Relaxed structures from a DFT study of Mo at the coincidence interface of Ir(111) with β-Si3N4(0001)

They can include metastable forms and reference structures, such as a clean host or a free molecule. Learned potentials proposed many of the starting structures, and made any amorphous part.

A periodic cell (Ir124MoN96Si72), relaxed in r2SCAN with the first 67 atoms held:
293
Lattice="13.5935 0 0 -6.7967 11.7723 0 -0.6622 -0.2067 22.9038" pbc="T T T"
Ir -0.175 1.789 1.442
Ir 5.171 1.795 1.435
Ir 10.735 1.868 1.389
Ir 0.954 4.197 1.37
Ir -2.969 6.338 1.383
Ir -3.002 11.196 1.44
Ir -0.253 11.193 1.434
Ir 9.219 4.051 1.47
Ir 7.773 6.46 1.53
Ir -0.32 6.565 1.455
Ir 2.485 6.605 1.521
Ir 5.256 11.116 1.526
Ir -1.621 4.132 1.635
Ir 3.691 4.161 1.587
Ir 6.486 4.155 1.584
Ir -4.312 8.729 1.578
Ir 1.13 8.877 1.57
Ir 3.842 8.855 1.643
Ir -5.702 11.151 1.582
Ir 2.544 11.29 1.57
Ir 2.469 1.737 1.694
Ir 7.839 1.787 1.68
Ir 5.148 6.513 1.658
Ir 6.515 8.815 1.656
Ir -1.596 8.893 1.679
Si 2.797 -0.15 20.997
N 4.523 0.003 20.964
N 11.264 1.145 21
N 2.027 1.412 20.97
N 6.979 1.462 20.963
Si 5.244 1.575 20.997
N 0.154 5.288 21.009
N 8.917 5.367 21.014
N -2.249 8.92 20.965
N 1.953 9.21 21.017
N 6.962 9.413 21.047
Si -1.275 10.36 20.984
Si -1.239 2.528 21.108
Si 9.57 3.732 21.108
N 4.636 4.958 21.062
Si -1.589 5.54 21.111
Si 5.614 6.447 21.135
Si 2.742 7.613 21.112
Si 5.185 9.518 21.121
N -2.284 3.933 21.216
N 4.514 7.858 21.194
N 8.872 -0.081 22.366
Si 10.645 0.282 22.378
Si 7.887 1.444 22.43
Si 1.595 2.211 22.436
N 4.719 2.359 22.413
N 2.426 3.825 22.381
Si 4.23 4.003 22.446
Si 1.222 5.179 22.379
Si 8.481 6.345 22.387
N 6.786 6.453 22.375
N 2.162 6.594 22.355
N -4.546 8.063 22.375
Si -2.733 8.147 22.429
Si -5.604 9.538 22.435
Si 1.342 10.043 22.408
N -0.333 10.408 22.403
N 4.593 10.528 22.363
N -4.419 10.777 22.409
N -0.151 2.511 22.5
N 9.013 2.805 22.5
N -2.12 6.487 22.5
Ir 11.979 1.027 3.634
Ir 1.07 5.695 3.636
Ir 9.272 5.689 3.648
Ir 3.863 0.973 3.741
Ir 6.496 0.971 3.744
Ir 5.146 3.347 3.749
Ir -4.335 10.394 3.743
Ir 1.103 10.443 3.738
Ir -1.623 10.465 3.744
Ir 1.07 0.992 3.795
Ir 9.275 1.037 3.808
Ir -0.264 3.343 3.787
Ir 2.426 3.344 3.831
Ir 7.899 3.369 3.79
Ir 10.616 3.366 3.809
Ir -1.618 5.702 3.789
Ir 3.771 5.711 3.783
Ir 6.526 5.686 3.789
Ir -2.97 8.031 3.812
Ir -0.253 8.05 3.783
Ir 7.903 8.028 3.768
Ir 2.427 8.073 3.775
Ir 5.165 8.062 3.825
Ir 6.545 10.422 3.8
Ir 3.844 10.456 3.763
Ir 7.902 0.224 5.94
Ir -0.249 4.902 5.946
Ir -3.008 9.635 5.937
Ir 2.469 9.65 5.94
Ir -0.282 0.208 6.01
Ir 2.431 0.215 5.97
Ir 5.164 0.216 5.994
Ir 10.63 0.206 5.985
Ir -1.63 2.546 5.975
Ir 1.076 2.557 6.009
Ir 3.807 2.559 5.979
Ir 6.541 2.566 5.973
Ir 9.262 2.59 6.007
Ir -2.992 4.941 5.992
Ir 2.443 4.937 5.974
Ir 5.149 4.905 5.972
Ir 7.883 4.94 5.99
Ir -4.366 7.269 5.956
Ir -1.609 7.265 5.975
Ir 1.113 7.279 6
Ir 3.788 7.283 6.014
Ir 6.523 7.268 6.016
Ir -5.701 9.63 5.974
Ir -0.266 9.629 5.968
Ir 5.179 9.634 6.023
Ir -2.991 11.176 8.126
Ir 2.467 11.2 8.147
Ir -0.193 11.258 8.147
Ir 2.468 1.754 8.227
Ir 5.185 1.787 8.178
Ir 7.91 1.8 8.186
Ir 10.643 1.794 8.216
Ir 1.087 4.15 8.201
Ir 3.793 4.141 8.182
Ir 6.532 4.136 8.184
Ir -1.607 4.152 8.158
Ir 9.26 4.163 8.226
Ir -3.06 6.531 8.198
Ir -0.252 6.51 8.197
Ir 5.144 6.467 8.182
Ir -4.359 8.829 8.227
Ir -1.617 8.819 8.169
Ir 1.076 8.835 8.199
Ir 3.783 8.842 8.189
Ir 6.513 8.846 8.222
Ir -5.718 11.218 8.217
Ir -0.277 1.76 8.25
Ir 7.895 6.522 8.264
Ir 5.163 11.167 8.325
Ir 2.419 6.486 8.352
Ir -1.705 5.82 10.25
Ir -1.507 10.45 10.165
Ir 9.29 1.015 10.331
Ir 2.464 3.317 10.334
Mo -0.329 8.023 10.322
Ir 5.082 7.995 10.328
Ir -4.341 10.455 10.344
Ir 3.898 0.935 10.403
Ir 6.71 0.983 10.442
Ir -0.242 3.264 10.41
Ir 5.211 3.292 10.413
Ir 7.934 3.364 10.419
Ir 10.67 3.395 10.428
Ir 6.519 5.683 10.386
Ir 1.146 10.396 10.368
Ir 11.896 0.933 10.483
Ir 1.163 1.053 10.498
Ir 3.793 5.559 10.488
Ir 9.204 5.81 10.506
Ir 7.804 8.104 10.511
Ir -2.947 8.209 10.524
Ir 6.572 10.419 10.496
Ir 0.946 5.63 10.561
Ir 2.261 8.004 10.702
Ir 3.78 10.348 10.657
N 2.168 9.665 11.978
Si 5.176 1.823 12.414
N 7.017 9.297 12.358
Si 5.248 9.519 12.437
Si -1.402 10.373 12.432
N 4.336 0.183 12.5
N 11.588 1.081 12.508
N 1.703 1.229 12.5
N 6.814 1.34 12.506
Si -1.168 2.568 12.497
Si 9.381 3.754 12.454
N -2.393 3.854 12.513
N 0.158 5.432 12.525
N 8.992 5.409 12.523
Si -1.566 5.505 12.501
Si 5.792 6.309 12.473
Si 3.228 6.895 12.518
N 4.781 7.819 12.464
N -2.204 8.82 12.456
Si -4.193 11.544 12.451
N 4.263 5.402 12.654
N 9.083 0.05 13.688
Si 1.56 10.223 13.653
Si 10.867 0.21 13.783
Si 7.959 1.418 13.778
Si 1.472 2.292 13.82
N 2.209 3.907 13.767
N -4.542 7.866 13.81
Si -2.785 8 13.834
Si -5.571 9.28 13.809
N -0.228 10.334 13.752
N 4.713 2.629 13.879
N 8.95 2.872 13.878
Si 3.92 4.183 13.887
Si 1.162 5.333 13.877
Si 8.402 6.251 13.873
N -2.093 6.387 13.909
N 2.246 6.735 13.923
N 4.763 10.354 13.877
N -4.552 10.677 13.906
N -0.23 2.613 13.951
N 6.647 6.33 13.951
N 2.016 9.313 15.146
N 4.527 0.013 15.213
Si -1.219 10.331 15.235
N 11.329 1.045 15.274
N 2.01 1.44 15.275
N 6.998 1.444 15.265
Si 5.238 1.657 15.264
Si -1.254 2.502 15.332
Si 9.523 3.738 15.304
N -2.308 3.919 15.302
N 4.498 4.998 15.334
N 0.188 5.383 15.329
N 8.841 5.365 15.326
Si -1.58 5.538 15.335
Si 5.568 6.407 15.332
Si 2.741 7.688 15.274
N 4.518 7.848 15.251
N -2.251 8.882 15.271
N 7.009 9.281 15.266
Si 5.252 9.469 15.296
Si -4.045 11.596 15.286
Si 1.539 10.159 16.641
N 9.051 0.005 16.67
Si 10.816 0.188 16.702
Si 7.999 1.438 16.695
Si 1.524 2.316 16.712
N 4.754 2.508 16.717
N 9.028 2.885 16.747
N 2.246 3.943 16.726
Si 1.203 5.387 16.737
Si 8.33 6.232 16.742
N 2.222 6.849 16.728
N -4.544 7.856 16.724
Si -2.778 8.041 16.712
Si -5.592 9.287 16.713
N -0.228 10.317 16.672
N 4.753 10.339 16.73
N -4.56 10.738 16.719
N -0.247 2.482 16.761
Si 4.012 4.124 16.753
N -2.055 6.418 16.763
N 6.557 6.405 16.767
N 4.52 0.005 18.115
N 11.324 1.042 18.148
N 2.01 1.445 18.148
N 7.013 1.455 18.138
Si 5.24 1.628 18.143
N -2.262 8.892 18.142
N 2.018 9.294 18.111
Si -1.228 10.342 18.119
Si -4.046 11.594 18.147
Si -1.241 2.491 18.196
Si 9.544 3.744 18.19
N -2.283 3.929 18.218
N 4.532 4.978 18.191
N 0.208 5.394 18.173
N 8.805 5.358 18.176
Si -1.561 5.552 18.201
Si 5.562 6.428 18.208
Si 2.75 7.675 18.174
N 4.515 7.858 18.197
N 7.002 9.314 18.16
Si 5.231 9.479 18.184
N 9.052 0 19.613
Si 10.817 0.194 19.585
Si 8.013 1.446 19.572
Si 1.521 2.319 19.582
N -0.251 2.481 19.639
N 4.748 2.496 19.581
N 9.041 2.896 19.635
N 2.255 3.943 19.644
Si 4.037 4.118 19.625
Si 1.203 5.378 19.6
Si 8.322 6.23 19.605
N -2.047 6.416 19.641
N 6.562 6.431 19.636
N 2.251 6.808 19.609
N -4.558 7.859 19.635
Si -2.783 8.034 19.577
Si -5.605 9.312 19.605
Si 1.524 10.143 19.567
N -0.235 10.331 19.556
N 4.73 10.345 19.615
N -4.553 10.737 19.58

A slab (Ir124MoN96Si72), relaxed in r2SCAN with the first 67 atoms held:
293
Lattice="13.5935 0 0 -6.7967 11.7723 0 0 0 34.08" pbc="T T F"
N 4.512 0.007 15.265
N 11.263 1.143 15.309
N 2.021 1.412 15.267
N 6.974 1.462 15.267
Si 5.238 1.579 15.294
N 4.63 4.959 15.343
N 0.153 5.286 15.309
N 8.916 5.365 15.309
N -2.256 8.92 15.267
N 1.944 9.202 15.343
N 6.962 9.406 15.343
Si -1.286 10.365 15.294
Si -4.009 11.622 15.294
Si -1.24 2.526 15.41
Si 9.57 3.73 15.41
Si -1.59 5.539 15.41
Si 5.612 6.444 15.424
Si 2.74 7.608 15.424
Si 5.184 9.514 15.424
N 11.308 3.931 15.517
N 4.512 7.856 15.495
Si 10.638 0.276 16.682
Si 7.883 1.437 16.733
Si 1.588 2.211 16.733
N 4.718 2.366 16.71
N 2.419 3.825 16.675
Si 4.221 4.007 16.731
Si 1.216 5.178 16.682
Si 8.479 6.34 16.682
N 6.784 6.451 16.665
N 2.16 6.59 16.665
N -4.545 8.058 16.675
Si -2.731 8.146 16.733
Si 7.99 9.528 16.731
Si 1.325 10.032 16.731
N -0.345 10.422 16.71
N 4.593 10.525 16.665
N -4.431 10.778 16.71
N 2.068 11.683 16.675
N -0.155 2.509 16.801
N 9.012 2.798 16.801
N -2.118 6.487 16.801
Ir 4.514 1.592 18.641
Ir 10.074 1.666 18.585
Ir 0.295 3.995 18.585
Ir 9.963 6.134 18.585
Ir -3.658 10.989 18.641
Ir -0.913 10.986 18.641
Ir -0.835 1.588 18.661
Ir 8.554 3.848 18.661
Ir 7.115 6.255 18.73
Ir -0.98 6.359 18.661
Ir 1.825 6.401 18.73
Ir 4.596 10.91 18.73
Ir 11.308 3.931 18.84
Ir 3.032 3.961 18.783
Ir 5.827 3.951 18.783
Ir 8.624 8.521 18.783
Ir 0.473 8.669 18.783
Ir 7.236 10.947 18.783
Ir 1.879 11.084 18.783
Ir 1.815 1.53 18.889
Ir 7.179 1.582 18.889
Ir 4.49 6.31 18.857
Ir 3.184 8.647 18.857
Ir 5.862 8.61 18.857
Ir -2.255 8.682 18.889
N 4.512 0.008 6.501
N 11.309 3.932 6.519
N 4.512 7.856 6.519
N 11.292 1.085 6.721
N 6.989 1.412 6.713
N 2.058 1.45 6.714
N 4.492 5.014 6.718
N 0.189 5.34 6.721
N 8.852 5.37 6.721
N -2.307 8.933 6.713
N 2.061 9.294 6.718
N 6.983 9.26 6.718
Si 2.811 0.054 6.942
Si 5.403 1.458 6.942
Si -1.474 10.284 6.942
Si 12.12 2.437 6.957
Si 9.609 3.977 6.957
Si -1.395 5.382 6.957
Si 5.325 6.362 6.957
Si 2.812 7.899 6.957
Si 5.399 9.306 6.957
N 9.045 0.006 8.084
Si 10.8 0.193 8.062
Si 8.007 1.433 8.055
Si 1.531 2.321 8.055
N 4.71 2.466 8.139
N 2.246 3.934 8.085
Si 4.002 4.121 8.058
Si 1.207 5.36 8.062
Si 8.326 6.242 8.062
N 9.041 7.855 8.084
Si -2.798 8.041 8.055
Si 8.002 9.281 8.058
Si 1.533 10.165 8.058
N -0.255 10.379 8.139
N -4.513 10.722 8.139
N -0.256 2.537 8.156
N 9.087 2.872 8.156
N -2.091 6.386 8.156
N 6.54 6.459 8.157
N 2.288 6.798 8.157
N 4.707 10.311 8.157
N 4.512 0.007 9.529
N 11.335 1.014 9.581
N 1.974 1.448 9.571
N 7.029 1.486 9.571
Si 5.262 1.638 9.603
Si -1.248 2.469 9.625
Si 9.524 3.765 9.625
N 11.309 3.932 9.559
N 4.535 4.943 9.579
N 0.229 5.413 9.581
N 8.769 5.368 9.581
Si -1.536 5.561 9.625
Si 5.549 6.394 9.624
Si 2.728 7.689 9.624
N 4.512 7.856 9.558
N -2.263 8.861 9.571
N 1.978 9.292 9.579
N 7.023 9.332 9.579
Si 5.26 9.484 9.624
Si -1.247 10.315 9.603
Si -4.072 11.614 9.603
N 9.046 0.005 11.025
Si 10.808 0.187 11.015
Si 8.009 1.441 11.005
Si 1.523 2.319 11.005
N -0.25 2.49 11.048
N 4.749 2.501 11.02
N 9.043 2.891 11.048
N 2.247 3.936 11.025
Si 4.01 4.12 11.015
Si 1.208 5.371 11.015
Si 8.316 6.237 11.015
N -2.054 6.414 11.048
N 6.547 6.412 11.047
N 2.244 6.816 11.046
N 9.04 7.854 11.025
Si -2.792 8.035 11.005
Si 7.998 9.289 11.015
Si 1.528 10.158 11.015
N -0.244 10.328 11.02
N 4.746 10.34 11.046
N -4.562 10.738 11.02
N 4.512 0.008 12.428
N 2 1.444 12.444
N 7.012 1.465 12.444
N -2.272 8.886 12.444
N 11.325 1.044 12.458
Si 5.239 1.629 12.451
Si -1.246 2.493 12.494
Si 9.543 3.751 12.494
N 11.309 3.932 12.507
N 4.529 4.974 12.465
N 0.208 5.39 12.458
N 8.799 5.361 12.458
Si -1.558 5.551 12.494
Si 5.557 6.423 12.495
Si 2.749 7.667 12.495
N 4.512 7.856 12.5
N 2.008 9.281 12.465
N 6.999 9.311 12.465
Si 5.23 9.477 12.495
Si -1.244 10.34 12.451
Si -4.052 11.598 12.451
Si 10.815 0.194 13.895
Si 8.011 1.446 13.879
Si 1.517 2.318 13.879
N -0.255 2.485 13.935
N 4.743 2.499 13.878
N 9.041 2.897 13.935
N 2.251 3.941 13.936
Si 4.031 4.121 13.905
Si 1.199 5.372 13.895
Si 8.319 6.228 13.895
N -2.047 6.413 13.935
N 6.559 6.426 13.922
N 2.25 6.798 13.922
N 9.033 7.855 13.935
Si -2.789 8.03 13.879
Si 7.987 9.307 13.905
Si 1.518 10.139 13.905
N -0.243 10.334 13.878
N 4.727 10.344 13.922
N -4.558 10.734 13.878
N 2.252 11.771 13.935
Ir 11.319 0.819 20.846
Ir 0.405 5.489 20.845
Ir 8.614 5.476 20.845
Ir -4.99 10.19 20.939
Ir 0.456 10.238 20.943
Ir 0.424 0.784 20.997
Ir 3.201 0.761 20.951
Ir 5.83 0.758 20.953
Ir 8.604 0.816 21.023
Ir -0.928 3.137 21.006
Ir 1.764 3.137 21.019
Ir 4.488 3.135 20.956
Ir 9.95 3.148 21.006
Ir 7.241 3.153 20.994
Ir -2.276 5.491 20.989
Ir 3.114 5.492 20.971
Ir 5.867 5.465 20.984
Ir -3.62 7.824 21.021
Ir -0.919 7.841 21
Ir 7.255 7.817 20.971
Ir 1.771 7.871 20.984
Ir 4.514 7.851 21.017
Ir 3.173 10.243 20.974
Ir 5.901 10.216 20.987
Ir -2.284 10.251 20.957
Ir 7.233 0.004 23.184
Ir 0.426 2.348 23.201
Ir 3.153 2.35 23.18
Ir 5.873 2.359 23.198
Ir 8.594 2.37 23.203
Ir 11.307 2.355 23.188
Ir -0.915 4.712 23.189
Ir 1.796 4.722 23.189
Ir 4.502 4.705 23.188
Ir 7.225 4.724 23.195
Ir 9.952 4.722 23.19
Ir -2.271 7.072 23.213
Ir 0.45 7.071 23.2
Ir 3.144 7.075 23.193
Ir 5.873 7.053 23.192
Ir 8.587 7.062 23.192
Ir -3.631 9.411 23.184
Ir -0.925 9.413 23.208
Ir 1.796 9.434 23.191
Ir 4.528 9.426 23.191
Ir 7.247 9.412 23.191
Ir -5.002 11.768 23.201
Ir -2.28 11.769 23.219
Ir 3.16 11.769 23.191
Ir 5.873 11.76 23.196
Ir 1.783 1.583 25.408
Ir 4.51 1.563 25.387
Ir 7.243 1.591 25.409
Ir 9.96 1.577 25.392
Ir 12.666 1.568 25.403
Ir 0.439 3.912 25.386
Ir 3.147 3.925 25.394
Ir 5.873 3.929 25.401
Ir 8.585 3.916 25.399
Ir 11.313 3.931 25.405
Ir -3.627 6.291 25.396
Ir -0.925 6.294 25.407
Ir 1.79 6.284 25.402
Ir 4.515 6.279 25.402
Ir 7.242 6.281 25.401
Ir -4.976 8.627 25.394
Ir 0.425 8.635 25.403
Ir 3.18 8.639 25.397
Ir 5.857 8.635 25.398
Ir -3.627 10.968 25.39
Ir -0.926 10.981 25.391
Ir 1.799 10.997 25.398
Ir 4.518 10.998 25.405
Ir 7.237 10.986 25.402
Mo -2.275 8.638 25.486
Ir 0.445 0.779 27.579
Ir 3.156 0.797 27.567
Ir 5.877 0.798 27.569
Ir 8.59 0.789 27.572
Ir 11.309 0.786 27.574
Ir 1.792 3.138 27.575
Ir 4.517 3.137 27.558
Ir 7.232 3.143 27.582
Ir -0.925 3.151 27.573
Ir 9.958 3.15 27.574
Ir -2.28 5.494 27.587
Ir 0.453 5.485 27.568
Ir 3.148 5.499 27.567
Ir 5.881 5.494 27.574
Ir 8.586 5.491 27.568
Ir 1.808 7.846 27.57
Ir 4.517 7.848 27.581
Ir 7.223 7.843 27.562
Ir -3.619 7.856 27.59
Ir -0.939 7.862 27.593
Ir -4.999 10.2 27.572
Ir -2.28 10.189 27.592
Ir 0.44 10.201 27.572
Ir 3.154 10.205 27.567
Ir 5.884 10.207 27.573

A slab (Ir124MoN96Si72), relaxed in r2SCAN with the first 67 atoms held:
293
Lattice="13.5935 0 0 -6.7967 11.7723 0 0 0 34.08" pbc="T T F"
N 4.512 0.007 15.265
N 11.263 1.143 15.309
N 2.021 1.412 15.267
N 6.974 1.462 15.267
Si 5.238 1.579 15.294
N 4.63 4.959 15.343
N 0.153 5.286 15.309
N 8.916 5.365 15.309
N -2.256 8.92 15.267
N 1.944 9.202 15.343
N 6.962 9.406 15.343
Si -1.286 10.365 15.294
Si -4.009 11.622 15.294
Si -1.24 2.526 15.41
Si 9.57 3.73 15.41
Si -1.59 5.539 15.41
Si 5.612 6.444 15.424
Si 2.74 7.608 15.424
Si 5.184 9.514 15.424
N 11.308 3.931 15.517
N 4.512 7.856 15.495
Si 10.638 0.276 16.682
Si 7.883 1.437 16.733
Si 1.588 2.211 16.733
N 4.718 2.366 16.71
N 2.419 3.825 16.675
Si 4.221 4.007 16.731
Si 1.216 5.178 16.682
Si 8.479 6.34 16.682
N 6.784 6.451 16.665
N 2.16 6.59 16.665
N -4.545 8.058 16.675
Si -2.731 8.146 16.733
Si 7.99 9.528 16.731
Si 1.325 10.032 16.731
N -0.345 10.422 16.71
N 4.593 10.525 16.665
N -4.431 10.778 16.71
N 2.068 11.683 16.675
N -0.155 2.509 16.801
N 9.012 2.798 16.801
N -2.118 6.487 16.801
Ir 4.514 1.592 18.641
Ir 10.074 1.666 18.585
Ir 0.295 3.995 18.585
Ir 9.963 6.134 18.585
Ir -3.658 10.989 18.641
Ir -0.913 10.986 18.641
Ir -0.835 1.588 18.661
Ir 8.554 3.848 18.661
Ir 7.115 6.255 18.73
Ir -0.98 6.359 18.661
Ir 1.825 6.401 18.73
Ir 4.596 10.91 18.73
Ir 11.308 3.931 18.84
Ir 3.032 3.961 18.783
Ir 5.827 3.951 18.783
Ir 8.624 8.521 18.783
Ir 0.473 8.669 18.783
Ir 7.236 10.947 18.783
Ir 1.879 11.084 18.783
Ir 1.815 1.53 18.889
Ir 7.179 1.582 18.889
Ir 4.49 6.31 18.857
Ir 3.184 8.647 18.857
Ir 5.862 8.61 18.857
Ir -2.255 8.682 18.889
N 4.512 0.007 6.501
N 11.309 3.931 6.519
N 4.512 7.855 6.519
N 11.291 1.085 6.722
N 2.057 1.449 6.714
N 6.988 1.411 6.714
N 4.492 5.013 6.718
N 0.189 5.34 6.722
N 8.852 5.369 6.721
N -2.306 8.932 6.713
N 2.06 9.293 6.718
N 6.983 9.259 6.718
Si 2.811 0.053 6.942
Si 5.403 1.457 6.942
Si -1.474 10.283 6.942
Si 12.12 2.436 6.957
Si 9.608 3.976 6.957
Si -1.395 5.381 6.957
Si 5.324 6.362 6.957
Si 2.812 7.898 6.957
Si 5.399 9.306 6.957
N 9.045 0.006 8.084
Si 10.8 0.193 8.062
Si 8.006 1.432 8.055
Si 1.53 2.32 8.055
N 4.709 2.465 8.139
N 2.246 3.933 8.084
Si 4.002 4.12 8.058
Si 1.207 5.36 8.063
Si 8.326 6.241 8.062
N 9.041 7.854 8.084
Si -2.798 8.04 8.055
Si 8.001 9.28 8.058
Si 1.533 10.164 8.058
N -0.255 10.379 8.139
N -4.512 10.721 8.139
N -0.256 2.537 8.156
N 9.087 2.872 8.156
N -2.092 6.385 8.156
N 6.54 6.458 8.157
N 2.288 6.797 8.157
N 4.707 10.31 8.157
N 4.512 0.007 9.529
N 11.335 1.014 9.581
N 1.973 1.447 9.571
N 7.028 1.485 9.571
Si 5.262 1.638 9.603
Si -1.248 2.468 9.625
Si 9.524 3.765 9.625
N 11.309 3.931 9.559
N 4.535 4.942 9.579
N 0.228 5.412 9.581
N 8.769 5.367 9.581
Si -1.536 5.56 9.625
Si 5.549 6.393 9.624
Si 2.728 7.688 9.624
N 4.512 7.855 9.558
N -2.263 8.861 9.571
N 1.978 9.292 9.579
N 7.023 9.331 9.579
Si 5.26 9.484 9.624
Si -1.248 10.314 9.603
Si -4.072 11.613 9.603
N 9.046 0.005 11.026
Si 10.808 0.187 11.015
Si 8.008 1.44 11.005
Si 1.522 2.318 11.005
N -0.25 2.49 11.048
N 4.749 2.5 11.02
N 9.043 2.89 11.048
N 2.247 3.935 11.026
Si 4.01 4.12 11.015
Si 1.208 5.37 11.015
Si 8.316 6.237 11.015
N -2.054 6.414 11.048
N 6.546 6.41 11.047
N 2.244 6.816 11.047
N 9.04 7.854 11.026
Si -2.792 8.034 11.005
Si 7.998 9.288 11.016
Si 1.528 10.158 11.016
N -0.244 10.328 11.02
N 4.746 10.339 11.047
N -4.563 10.738 11.02
N 4.512 0.007 12.428
N 2 1.443 12.445
N 7.012 1.464 12.445
N -2.273 8.886 12.444
N 11.325 1.043 12.459
Si 5.238 1.629 12.451
Si -1.246 2.492 12.494
Si 9.543 3.751 12.494
N 11.309 3.931 12.507
N 4.529 4.974 12.465
N 0.208 5.389 12.459
N 8.8 5.361 12.459
Si -1.558 5.55 12.494
Si 5.557 6.423 12.495
Si 2.749 7.667 12.495
N 4.512 7.855 12.501
N 2.008 9.281 12.465
N 6.999 9.311 12.465
Si 5.23 9.476 12.495
Si -1.244 10.34 12.451
Si -4.052 11.598 12.451
Si 10.815 0.194 13.895
Si 8.011 1.446 13.879
Si 1.517 2.318 13.879
N -0.255 2.484 13.935
N 4.743 2.499 13.878
N 9.041 2.897 13.935
N 2.251 3.94 13.936
Si 4.031 4.12 13.905
Si 1.199 5.372 13.895
Si 8.319 6.228 13.895
N -2.047 6.412 13.935
N 6.559 6.425 13.922
N 2.25 6.797 13.922
N 9.033 7.855 13.936
Si -2.789 8.03 13.879
Si 7.987 9.306 13.905
Si 1.518 10.139 13.905
N -0.243 10.334 13.878
N 4.727 10.344 13.922
N -4.558 10.734 13.878
N 2.252 11.771 13.936
Ir 11.317 0.82 20.844
Ir 0.402 5.489 20.842
Ir 8.61 5.476 20.844
Ir 0.423 0.787 21.003
Ir 3.196 0.763 20.952
Ir 5.829 0.761 20.952
Ir 8.601 0.816 21.021
Ir -0.928 3.138 21.004
Ir 1.758 3.139 21.021
Ir 4.485 3.138 20.951
Ir 7.234 3.154 20.996
Ir 9.944 3.15 20.998
Ir -2.278 5.498 21.003
Ir 3.109 5.496 20.97
Ir 5.865 5.469 20.985
Ir -3.622 7.825 21.019
Ir -0.919 7.841 20.998
Ir 7.25 7.813 20.966
Ir 1.77 7.873 20.983
Ir 4.51 7.853 21.018
Ir -4.985 10.189 20.955
Ir 0.442 10.231 20.956
Ir 3.171 10.245 20.97
Ir 5.899 10.222 20.986
Ir -2.288 10.258 20.952
Ir 1.786 0.001 23.206
Ir 4.506 0.005 23.218
Ir 7.229 0.01 23.178
Ir 9.959 0.001 23.191
Ir 0.421 2.348 23.213
Ir 3.161 2.362 23.156
Ir 5.87 2.364 23.194
Ir 8.588 2.374 23.202
Ir 11.292 2.358 23.162
Ir -0.917 4.707 23.188
Ir 1.792 4.719 23.193
Ir 4.5 4.71 23.184
Ir 7.221 4.726 23.196
Ir 9.945 4.722 23.183
Ir -2.275 7.06 23.204
Ir 0.448 7.069 23.197
Ir 3.143 7.077 23.194
Ir 5.869 7.054 23.191
Ir 8.581 7.06 23.187
Ir -3.642 9.423 23.181
Ir -0.922 9.421 23.197
Ir 1.794 9.437 23.187
Ir 4.529 9.43 23.196
Ir 7.242 9.4 23.16
Ir 5.869 11.765 23.206
Ir 4.5 1.577 25.381
Ir 7.226 1.582 25.406
Ir 9.956 1.585 25.383
Ir 0.427 3.93 25.4
Ir 3.143 3.922 25.385
Ir 5.867 3.93 25.402
Ir 8.59 3.932 25.404
Ir 11.305 3.924 25.392
Ir -0.923 6.279 25.404
Ir 1.788 6.28 25.406
Ir 4.511 6.283 25.399
Ir 7.234 6.283 25.406
Ir 9.95 6.277 25.389
Ir -2.283 8.64 25.411
Ir 0.434 8.637 25.404
Ir 3.156 8.642 25.4
Ir 5.879 8.639 25.391
Ir 8.59 8.631 25.385
Ir -3.639 10.99 25.398
Ir -0.927 11.002 25.39
Ir 1.798 11.005 25.394
Ir 4.512 11.001 25.411
Ir 1.778 1.565 25.463
Ir 12.678 1.568 25.46
Ir 7.229 11.008 25.454
Mo 0.436 0.787 27.574
Ir 3.16 0.773 27.586
Ir 5.895 0.789 27.579
Ir 8.561 0.797 27.576
Ir 11.296 0.775 27.585
Ir 4.501 3.141 27.557
Ir 7.226 3.145 27.575
Ir 9.963 3.141 27.574
Ir -0.926 3.164 27.584
Ir 1.78 3.155 27.582
Ir -2.301 5.51 27.579
Ir 0.437 5.492 27.581
Ir 3.163 5.518 27.572
Ir 5.871 5.493 27.572
Ir 8.587 5.501 27.572
Ir -3.628 7.831 27.575
Ir 4.5 7.835 27.579
Ir -0.923 7.862 27.577
Ir 1.784 7.858 27.573
Ir 7.229 7.861 27.565
Ir -4.988 10.204 27.57
Ir -2.293 10.214 27.582
Ir 0.436 10.203 27.559
Ir 3.16 10.213 27.573
Ir 5.855 10.208 27.584
